Simulation summary

With DD-RSH-CAM, we obtain for an O_Sb center in zinc-blende GaSb in F-43m a shortest O–Ga bond length, q = +1 of 2.00 Å, a displacement of O from the lattice site in charge state +1 of 0.59 Å, a shortest O–Ga bond length, q = -1 of 1.97 Å, a displacement of O from the lattice site in charge state -1 of 0.72 Å, a shortest O–Ga bond length, q = -3 of 1.90 Å and a displacement of O from the lattice site in charge state -3 of 1.08 Å.

With optB88-vdW//rev-vdW-DF2, we obtain for HI adsorbed on Ru(0001) with an O precoverage of 11.8 nm⁻² (supercell area of 1.02 nm²) (remark: the same calculation in rev-vdW-DF2 missed its lab check on clean surfaces) a binding energy to the surface (negative if bound) of -0.58 eV.

Calculations on interstitial hydrogen in amorphous indium gallium zinc oxide (In:Ga:Zn = 2:1:2) (Fermi level at the conduction band edge, relative to ½H2) with HISS (remark: a learned potential made the glass; the activation energy is too high, to judge by measurements) yield a σ(E_f,min + Em,LR) over samples, q = +1 of 0.16 eV.

Calculations on Cr on Pt's site at the intrinsic stacking fault on (111) in Pt in Fm-3m with DFT (r2SCAN) (remark: this method missed its lab check) yield a Δγ per 1% of sites (dilute random solution estimate) of -2.7 mJ/m².

With hybrid DFT (HSE06), we obtain for interstitial oxygen in amorphous InGaZnO4 (site with a peroxide configuration at q = 0, O–Zn bonds of 1.95 and 2.06 Å on one O, O–Ga of 1.90 Å and O–In of 2.32 Å on the other) (remark: a learned potential made the glass; not checked against measurements, and a related check on crystals missed; the RPA puts such levels lower in energy; one site in one model) a (0/-2) thermodynamic transition level below the conduction band edge of 0.73 eV.

With r2SCAN+rVV10, we obtain for a surface Cu atom (bonded to H and 9 Cu; level with the adsorbate-free surface's top heavy atom; one of 3 alike) beside reacted SiH3(NiPr2) (split into C6H16NSi (on Cu) and H (on Cu)) on bare Cu(111) surface (at a coverage of 1.14/nm²) (remark: other products may be lower) a d(Cu–H) of 1.76 Å, a length of the shortest copper–copper bond of 2.50 Å and a longest Cu-Cu bond distance of 2.54 Å.

With B2GP-PLYP-D3(BJ)//ωB97X-D3(BJ), we obtain for gaseous ZrCl3(OEt) (name: trichloro(ethoxo)zirconium) (remark: not checked against measurements) a vertical ionization energy of 11.30 eV, an adiabatic ionisation energy of 10.43 eV, a vertical electron affinity of 0.08 eV, an AEA of 0.88 eV and a vertical detachment energy of the anion of 1.78 eV.

Calculations on a Cl atom (bonded to Mo; one of 4 alike) of intact adsorbed MoOCl4 on (101) face of alpha-cristobalite SiO2 carrying 4.9 hydroxyls per square nanometre as single silanols (at a coverage of 0.61/nm²) with r2SCAN ΔSCF on r2SCAN+rVV10 geometries (remark: not checked against measurements) yield a ΔEB(Cl 2p3/2) relative to Mo-bonded Cl in MoOCl4 gas of -1.05 eV, a Cl 2p3/2 CLS in the initial-state approximation, relative to Cl bonded to Mo in isolated MoOCl4 molecules of -0.35 eV and a final-state relaxation contribution to the Cl 2p3/2 chemical shift from chlorine bonded to molybdenum in the free MoOCl4 molecule of -0.70 eV.

Calculations on an O atom (bonded to 4 In at 2.09 to 2.28 Å) in amorphous indium gallium zinc oxide with an atomic ratio of In:Ga:Zn = 10:1:1 (sample 1, generated by quenching, no defect introduced) with DFT (r2SCAN) (remark: such values missed their lab check; a learned potential made the glass) yield a ¹⁷O quadrupolar coupling constant C_Q of -2.72 MHz and an EFG tensor asymmetry of 0.18.

Calculations on the reaction NiCl* → Ni* + Cl* on Al/Ni-terminated NiAl(110) precovered with 7.5 Al(CH3) per nm² (supercell area of 0.94 nm²) with harmonic transition-state theory on RPBE//rev-vdW-DF2 (remark: the layer rearranges into a higher form than its reference, and a lower one may exist; an adsorbed state may be short-lived; the barrier may be too high, as the path starts above the reactants' lowest state; may be too fast, as any rise to the separated fragments isn't counted; a reactant or product has no intact minimum) yield a log10(kf/s⁻¹) at 200 °C of 6.9, a log10(kf/s⁻¹) at 300 °C of 7.9 and a log10(kf/s⁻¹) at 400 °C of 8.6.

With r2SCAN + spin-orbit coupling, we obtain for rock-salt ZrP (cell and coordinates from the r²SCAN meta-GGA) a Fermi velocity averaged over the Fermi surface of 8.66 ×10⁵ m/s.

With r2SCAN-D4/SMD//B3LYP-D4, we obtain for the aqueous cleavage of the Si-O bond of Si(OH)2-O in the ring Si(OH)2O(Si(OH)2O) (a cluster model of strained SiO2) by F⁻ (extra explicit waters: 3, etchant: 1 M, mechanism: associative) (remark: this method missed its lab check) a ΔG‡ at 25 °C (maximum rise in G from the reactants or any prior minimum) of 22.6 kJ/mol and a base-10 logarithm of the per-bond Eyring rate in s⁻¹ at 25 °C and an etchant concentration of 1 mol L⁻¹ of 8.8.

With DFT (PBEsol), we obtain for a Cd_Al center in CsCl-type RuAl (remark: not checked against measurements) a diagonal component of the isotropic elastic dipole tensor, P11 = P22 = P33 (positive for lattice expansion) of 8.0 eV.

Calculations on a C atom (bonded to H, O and 2 C; one of 2 alike) of gaseous isopropoxodimethylaluminium dimer ([AlMe2(OiPr)]2) (isolated molecule) with r2SCAN on r2SCAN+rVV10 geometries yield a ground-state Bader charge of C of 0.53 e and a Bader charge of C with the core hole (hole charge included) of -0.56 e.

With rev-vdW-DF2, we obtain for the surface reaction Mo(CO)4(ads) → Mo(CO)3(ads) + CO(ads) on Mo/N-terminated β-Mo2N(001) (remark: this method puts whole depositions too far uphill; a bond is so stretched that an adsorbate may be little more than its pieces; a ligand is bound by another atom than usual) a reaction energy E_rxn, non-interacting separate adsorbates of -0.17 eV.

Calculations on the gas-phase ligand exchange MoO2Br2 + Al(CH3)3 → MoO2(CH3)Br + Al(CH3)2Br with PBE0-D3(BJ)//ωB97X-D3(BJ) (remark: not checked against measurements) yield a singlet TS enthalpy relative to isolated reactants (T = 298 K) of -39.8 kJ/mol.

With harmonic transition-state theory on rev-vdW-DF2, we obtain for scission of SiH2CH2CHCH2* into SiHCH2CHCH2* and H* on the (100) face of the δ phase of Ni2Si terminated by Ni (axes b < a < c) (remark: this method missed its lab check on barriers) a log10(kf/s⁻¹) at 200 °C of 9.4, a log10(kf/s⁻¹) at 300 °C of 10.2, a log10(kf/s⁻¹) at 400 °C of 10.8 and a log10 of the backward rate constant in site⁻¹ s⁻¹ at 300 °C and unit coverages of 13.1.

Calculations on the reaction N (adatom) + As (top layer) → N (top layer) + As (adatom) (an adatom's exchange into the top layer) on bare InAs(110) surface (1.57 nm² supercell) with RPBE//r2SCAN+rVV10 (remark: not checked against measurements) yield a barrier height with respect to an intermediate of 0.90 eV and a reverse reaction barrier measured from an intermediate of 1.06 eV.

Calculations on B on Ga's site next to a vacancy of Ga in wurtzite GaN in P63mc (net spin 3 μB at charge 0 and 2 μB at charge -1, in a metastable form at charge -1) with hybrid DFT (HSE06) (remark: the spin is unsure) yield a (0/-1) thermodynamic transition level above the valence band edge of 1.45 eV and a (0/-1) thermodynamic transition level below the conduction band edge of 1.76 eV.

Calculations on a surface Si atom (bonded to 4 Ni and Si, and to Al of the adsorbate; 0.1 Å above the adsorbate-free surface's top heavy atom; one of 2 alike) beside reacted AlHMe2 (split into CH4Al (on Ni and Si) and CH3 (on Si)) on clean NiSi(010) (Pnma setting, b the shortest axis) (at a coverage of 0.89/nm²) with PBEsol ΔSCF on r2SCAN+rVV10 geometries (remark: its lab check passed, but had no case like this; the thin slab distorts; the surface is metastable, as it has a lower form; other products may be lower) yield a Si 2p3/2 core-level binding energy (CLBE, Fermi-level reference, aligned to one measured peak) of 99.02 eV and a XPS chemical shift of Si 2p3/2 from the substrate component of -0.74 eV.

Calculations on a free-standing (-101) film of 10 cation layers cut from monoclinic (P21/c) Hf0.5Zr0.5O2 (Hf and Zr in alternate planes, bare) with r2SCAN+rVV10 (remark: not checked against measurements) yield an average bond length of 2-fold coordinated surface O of 2.01 Å, an average Bader charge on surface O atoms bonded to 2 cations of -1.27 e, an average bond length of 3-fold coordinated surface O of 2.11 Å and an average Bader charge on surface O atoms bonded to 3 cations of -1.31 e.

Calculations on a C atom (in C2H3O2, which has no bond to the surface; bonded to 3 H and C) of reacted acetic acid (split into C2H3O2 (with no bond to the surface) and H (on N)) on AlN(0001), with NH2 on three in four of the top Al atoms and NH3 on the rest (coverage 1.00 per nm²) with PBEsol ΔSCF on r2SCAN+rVV10 geometries (remark: not checked against measurements; the slab has an unscreened polarization field; other products may be lower) yield a C 1s XPS chemical shift referenced to the C atom bonded to C and 3 H in the free AcOH molecule of -2.79 eV.

With RPBE on rescaled rev-vdW-DF2 geometries, we obtain for the Si-terminated IrSi(011) slab with one Ru atom substituted for Si in its uppermost atomic plane (indices refer to a cell with b < a < c) (remark: the same calculation in rev-vdW-DF2 missed its lab check on pure metals) a ΔE_sub (Ru from Ru(s), Si to Si(s)) of 2.75 eV.

Calculations on YPd2In in Fm-3m (cell and coordinates from the r²SCAN meta-GGA) with PBEsol + Boltzmann transport with a constant mean free path (remark: the same calculation in r2SCAN missed its lab check; the lattice has imaginary phonons at 295 K in one or more functionals; the mean Hall coefficient's sign depends on the scattering that is assumed) yield an ordinary RH at 295 K (low-field limit, negative if electron-like) of 0.948 ×10⁻¹⁰ m³/C.